Computed values

compound, space group, functional, volume per atom [Å^3/atom]
FrFeF3, C2/c, r²SCAN+U, 19